Computed values

Q: What does r²SCAN ΔSCF on r²SCAN+rVV10 geometries give for a surface Zn atom (bonded to 2 F and 2 O, and to O of the adsorbate; 1.0 Å below the adsorbate-free surface's top heavy atom) beside reacted hexafluoroacetylacetone (enol) (split into C5HF6O2 (on Zn) and H (on O)) on fluorinated wurtzite ZnO(10-10), with 11.9 F per nm² (coverage 0.75 per nm²) (remark: its lab check passed, but had no case like this; the surface is metastable, as it has a lower form; other products may be lower)?
A: The Zn 2p3/2 CLS relative to the substrate component is 0.39 eV, the Zn 2p3/2 BE shift from the substrate line (initial-state part only) is -0.28 eV and the final-state term of ΔE_B(Zn 2p3/2) relative to the substrate peak is 0.67 eV.